Simulation summary

Calculations on a surface O atom (bonded to H and 2 Al; donating an H bond to O; 2.5 Å below the adsorbate-free surface's top heavy atom) beside reacted AlMe3 (split into C2H6Al (on O) and CH3 (on Al)) on amorphous Al2O3 with 7.2 OH per nm² (coverage 0.90 per nm²) with r²SCAN on r²SCAN+rVV10 geometries (remark: one small patch, and a learned potential made the glass; the surface is metastable, as it has a lower form; other products may be lower) yield a ground-state Bader charge of O of -1.56 e and a net Bader charge of the core-ionized oxygen atom, core-hole charge included of -0.92 e.

Calculations on a surface O atom (bonded to H and 2 Hf; 0.1 Å above the adsorbate-free surface's top heavy atom) beside reacted HBr (split into Br (on Hf) and H (on O)) on clean ($\bar{1}$11) face of HfO$_{2}$ in the monoclinic phase (coverage 0.76 per nm²) with r²SCAN on r²SCAN+rVV10 geometries (remark: other products may be lower) yield a ground-state Bader charge of O of -1.31 e and a net Bader charge of the core-ionized oxygen atom, core-hole charge included of -0.84 e.

With r2SCAN, we obtain for O$_{\mathrm{i}}$ migration in Ti$_{5}$Si$_{3}$ in P6$_{3}$/mcm (at the highest saddle for diffusion along [001], O next to 3 Ti) a q$_{Bader}$(O) of -1.31 e and a V$_{Bader}$(O) of 12.1 Å3.

Calculations on a magnesium–carbon defect pair (MgSi–CSi) in α-quartz SiO$_{2}$ in P3$_{2}$21 (charge -2, atom: O with 1 C at 1.28 Å and 1 Mg at 1.93 Å, 1.3 Å from the defect) with r2SCAN yield a ground-state Bader charge of O of -1.36 e and a change in O Bader charge relative to the perfect crystal of 0.26 e.

With r²SCAN on r²SCAN+rVV10 geometries, we obtain for an O atom (in C9H9O3Ru; bonded to C; one of 3 alike) of the adsorbed product of the step Ru(dmbd)(CO)3 → C9H9O3Ru* + H* (Ru(dmbd)(CO)3 dissociates at a C-H bond of one of the diene's methyls; dmbd = 2,3-dimethylbutadiene) on bare Ru(0001) surface (coverage 0.99 per nm²) (remark: the product may have lower forms) a ground-state Bader charge of O of -1.14 e and a range (max − min) of O 1s shifts over like atoms in the initial-state approximation of 0.12 eV.

Calculations on Zr on In's site next to interstitial O in bixbyite In2O3 in Ia-3 (charge +1, on the In site with 6 O at 2.13 to 2.23 Å, atom: O with 1 O at 1.48 Å, 1 Zr at 2.14 Å and 2 In at 2.18 to 2.30 Å, bonded to the defect's own O) with r2SCAN yield a ground-state Bader charge of O of -0.73 e and a change in O Bader charge relative to the perfect crystal of 0.56 e.

Calculations on a surface O atom (bonded to Ga, and to In of the adsorbate; accepting an H bond from O; 0.5 Å below the adsorbate-free surface's top heavy atom) beside the adsorbed product of the step O-In(NMe2)2* + H2O → O-In(NMe2)(OH)* + HNMe2 (earlier: In(NMe2)3 monomer binds at O-H and loses NMe2 as HNMe2) on amorphous InGaZnO$_{4}$ bearing 6.9 OH groups per square nanometer (coverage 0.86 per nm²) with r²SCAN on r²SCAN+rVV10 geometries (remark: one small patch, and a learned potential made the glass; the surface is metastable, as it has a lower form; the product may have lower forms) yield a ground-state Bader charge of O of -1.22 e and a net Bader charge of the core-ionized oxygen atom, core-hole charge included of -0.74 e.

Calculations on a vacancy–oxygen defect pair (VF–OF) in fluorite CaF$_{2}$ (charge 0, atom: O with 4 Ca at 2.21 to 2.29 Å and 4 F at 2.85 Å, part of the defect) with r2SCAN yield a ground-state Bader charge of O of -1.46 e.

Calculations on gallium-site bismuth (BiGa) in monoclinic Ga$_{2}$O$_{3}$ (charge 0, on the Ga site with 6 O at 1.94 to 2.07 Å, atom: O with 2 Ga at 1.81 Å and 1 Bi at 2.22 Å, 2.2 Å from the defect) with r2SCAN yield a ground-state Bader charge of O of -1.30 e and a change in O Bader charge relative to the perfect crystal of 0.00 e.

With r2SCAN, we obtain for Al on Zn's site next to Na on Zn's site in wurtzite ZnO in P63mc (charge 0) an atoms-in-molecules (AIM) charge of one oxygen atom 1.1 Å from the defect's center of -1.47 e, a mean Bader charge per atom for 2 O atoms lying 2.4 Å from the defect center of -1.44 e, a mean Bader charge per atom for 2 O atoms lying 2.7 Å from the defect center of -1.29 e, an atoms-in-molecules (AIM) charge of one zinc atom 2.7 Å from the defect's center of 1.27 e, an atoms-in-molecules (AIM) charge of one oxygen atom 3.3 Å from the defect's center of -1.44 e and a mean Bader charge per atom for 2 O atoms lying 3.6 Å from the defect center of -1.28 e.

Calculations on an oxygen–silicon defect pair (O$_{\mathrm{i}}$–Si$_{\mathrm{Zr}}$) in monoclinic ZrO$_{2}$ (charge 0) with r2SCAN yield an atoms-in-molecules (AIM) charge of one oxygen atom 2.9 Å from the defect's center of -1.32 e, an atoms-in-molecules (AIM) charge of one oxygen atom 3.2 Å from the defect's center of -1.30 e, a mean Bader charge per atom for 2 Zr atoms lying 3.2 Å from the defect center of 2.66 e, a Bader charge on a single O atom at 3.4 Å from the defect centre, the lower of 2 distinct values there of -1.36 e, a q$_{Bader}$(O) for one atom 3.4 Å from the defect center (higher of 2 distinct values at this distance) of -1.29 e and an atoms-in-molecules (AIM) charge of one zirconium atom 3.6 Å from the defect's center of 2.65 e.